the gas-phase ligand exchange MoBr4 + BCl3 → MoBr3Cl + BBrCl2
functional: PW6B95-D3(BJ)//ωB97X-D3(BJ)
remark: not checked against measurements; one step's saddle wasn't found in DFT
transition-state enthalpy at 298 K (relative to the separated reactants, triplet path, step 2 of 2): 20.1 kJ/mol

near-interfacial O_i defect in an a-HfO2/a-Al2O3 stack, a-HfO2, 3.2 Å from interface 2, neighbours 1 Al + 1 Hf + 1 O at q = +2, 1 Al + 2 Hf at q = -2
functional: HSE06 hybrid DFT
remark: one site in one model
net spin moment (charge state +1): 1 μB
length of the O atom's shortest bond, to O (charge state +1): 1.285 Å
intrinsic atomic orbital (IAO) charge of the O atom (charge state +1): -0.20 e
largest Hirshfeld spin of one atom, on O (charge state +1): 0.45 μB

hafnium zirconium oxide HfZrO4 (space group Pc), substitutional N on the O site paired with substitutional Ga on the Hf site, polar orthorhombic phase, Hf and Zr in alternate (001) planes, charge +1, spin 1/2, on the O site with 2 Hf and 1 Zr at a mean 2.11 Å, about C1 symmetry, nucleus: O with 2 Zr at 1.97 to 2.04 Å, 2.79 Å from the atom with the most spin
functional: r2SCAN on HSE06 geometries
remark: in a test radical the isotropic part was over 25% off the all-electron value
isotropic ¹⁷O hyperfine coupling a: -6.82 MHz
axial ¹⁷O hyperfine coupling b (A∥ = a + 2b): -3.63 MHz

SiH3N(CH3)2 adsorbed on a silicon-terminated C54 TiSi2(111) surface already carrying 8.8 CH3 per square nanometer, slab cell with a surface area of 1.36 nm²
functional: optB88-vdW//rev-vdW-DF2
remark: the same calculation in rev-vdW-DF2 missed its lab check on clean surfaces; the surface itself rearranges; an adsorbed state may be short-lived; it may split as it lands; may include a further rebuilding of the surface
adsorption energy (negative if bound): -0.48 eV

hydroxylated (001) surface of monoclinic HfO2 with 7.6 bridging OH groups per nm², F atom (in ClF2; bonded to Cl, and to Hf of the surface) of reacted ClF3 (split into ClF2 (on Hf and O) and F (on Hf)), adsorbed at a surface density of 0.95 × 10¹⁴ per cm²
functional: r2SCAN on r2SCAN+rVV10 geometries
remark: other products may be lower
Bader charge of F (ground state): -0.61 e
Bader charge of F (with the core hole, counting its charge): 0.01 e
adsorbate's gain of Bader electrons with the core hole (which overstates the charge transfer): 0.27

gaseous SiHCl2OH
functional: ωB97X-D3(BJ)
dipole moment: 1.05 D

Cl-covered Si(100)-p(2×1) with all dimers doubly occupied (one Cl per dimer Si), surface Si atom (bonded to 3 Si, and to Si of the adsorbate; 1.9 Å below the adsorbate-free surface's top heavy atom) beside reacted SiCl2 (turned into Cl3Si (with Cl from the slab, on Si)), adsorbed at a surface density of 0.85 × 10¹⁴ per cm²
functional: PBEsol ΔSCF on r2SCAN+rVV10 geometries
remark: its lab check passed, but had no case like this; other products may be lower
core-level Si 2p3/2 binding energy (from the vacuum level of the adsorbate-free surface, calibrated to one measured line): 105.15 eV
core-level Si 2p3/2 binding-energy shift (relative to the substrate's own line): 0.14 eV

amorphous GeS2, one N2 molecule
functional: r2SCAN+rVV10
remark: not checked against measurements; a learned potential made the glass
solution energy at the lowest site (from the free gas, negative if bound, median over 5 cells): -0.21 eV
solution energy at the lowest site with zero-point energy (from the free gas, negative if bound, median over 5 cells): -0.18 eV

hexagonal ZnO (P63mc) in which P substitutes for 1.39% of the Zn (dopant concentration 5.9×10²⁰ cm⁻³), ordered doping, neutral 3m-symmetry centers, lattice parameters constrained to undoped r2SCAN values, excluding spin-orbit coupling
functional: LAK on r2SCAN geometries
remark: the same calculation in HSE06 missed its lab check
rise of the absorption edge (undoped host with as many electrons in rigid bands): 1.615 eV
optical effective mass (undoped host with as many electrons in rigid bands): 0.520 m_e
unscreened plasma energy (undoped host with as many electrons in rigid bands): 2.16 eV

A-type La2O3, substitutional Mn on the La site, charge 0, spin 2, about C1 symmetry, nucleus: O with 3 La at 2.28 to 2.34 Å, 3.15 Å from the atom with the most spin
functional: HSE06 hybrid DFT
isotropic ¹⁷O hyperfine coupling a: -1.57 MHz
axial ¹⁷O hyperfine coupling b (A∥ = a + 2b): -0.74 MHz
quadrupole coupling eQVzz/h of ¹⁷O: 1.06 MHz
field-gradient asymmetry η: 0.88
net spin on the atom (in its Voronoi cell): 0.014 electrons
net s spin on the atom (in its PAW sphere): 0.001 electrons

amorphous 2:3:1 indium-gallium-zinc oxide, O atom (bonded to 1 Ga and 3 Zn; 3.02 Å from the defect) at interstitial H (charge -1; as a hydroxyl; nearest metals Zn at 2.3 Å, Zn at 2.4 Å, Ga at 2.5 Å, Ga at 2.6 Å and Zn at 2.7 Å)
functional: r2SCAN meta-GGA
remark: such values missed their lab check; a learned potential made the glass; metals trap two of the electrons, and in HSE06 such forms are almost never as stable as charge +1
quadrupole coupling C_Q of ¹⁷O: -2.13 MHz
field-gradient asymmetry η: 0.73

In2O3 in the amorphous phase, In atom (bonded to 4 O and 1 H; to 5 O without the defect; 2.08 Å from the defect) at an O vacancy holding one H (charge +1; as H on metal; the missing O was bonded to 4 In; nearest metals In at 2.2 Å, In at 2.3 Å, In at 2.3 Å, In at 2.6 Å and In at 3.9 Å)
functional: HSE06 on r2SCAN geometries
remark: such values missed their lab check, which had only other elements; a learned potential made the glass
quadrupole coupling C_Q of ¹¹⁵In: -263 MHz

gaseous TaHCl4, name: tetrachlorohydridotantalum
functional: G0W0@ωB97X-D3(BJ)//ωB97X-D3(BJ)
remark: not checked against measurements
binding energy of occupied level 1 (counted from the highest, with levels of like energy grouped): 11.0 eV
binding energy of occupied level 2 (counted from the highest, with levels of like energy grouped): 11.8 eV
binding energy of occupied level 3 (counted from the highest, with levels of like energy grouped): 12.1 eV
binding energy of occupied level 4 (counted from the highest, with levels of like energy grouped): 13.0 eV
binding energy of occupied level 5 (counted from the highest, with levels of like energy grouped): 13.0 eV
binding energy of occupied level 6 (counted from the highest, with levels of like energy grouped): 13.6 eV

SiH3CH3* → SiH2CH3* + H* step on Si-terminated t-MoSi2(112) at a C6H6 precoverage of 1.8 nm⁻², slab cell with a surface area of 1.65 nm²
functional: RPBE//rev-vdW-DF2
remark: an adsorbed state may be short-lived
reverse activation barrier from the separately adsorbed products: 1.23 eV

amorphous SiO2 with 4.1 OH groups/nm², O atom (in C3H7O2V; bonded to C and V; accepting an H bond from O) of the adsorbed product of the step O-H* + O-VO(OiPr)2* → (O)2VO(OiPr)* + iPrOH (earlier: VO(OiPr)3 binds at O-H and loses OiPr as iPrOH), adsorbed at a surface density of 0.69 × 10¹⁴ per cm²
functional: HSE06 ΔSCF on r2SCAN+rVV10 geometries
remark: its lab check passed, but had no case like this; one small patch, and a learned potential made the glass; the surface is metastable, as it has a lower form; the product may have lower forms
core-level O 1s binding energy (from the vacuum level of the adsorbate-free surface, calibrated to one measured line): 538.00 eV
core-level O 1s binding-energy shift (relative to the substrate's own line): -0.17 eV

surface reaction Ni(tmeda)Cl2(a) + Al(CH3)2Cl(a) → Ni(tmeda)Cl(a) + Al(CH3)2Cl2(a) on a slab of Al-terminated Ni2Al3(10-11), tmeda: tetramethylethylenediamine
functional: optB88-vdW//rev-vdW-DF2
remark: the same calculation in rev-vdW-DF2 missed its lab check; only an estimate, as no saddle converged; further bonds break past the saddle
activation barrier from the separately adsorbed reactants: 0.36 eV